alpha-alumina, Al-site C complexed with Al-site Zn, charge +3, spin 3/2, about C3 symmetry, nucleus: Al with 6 O at 1.81 to 2.03 Å, 1.93 Å from the atom with the most spin, mean of 3 alike by DD-PBE0 on HSE06 geometries (remark: a state with opposed spins is lower; the ground state is unsure) => ²⁷Al CQ 4.83 MHz, atomic spin population (Voronoi partitioning) -0.008 electrons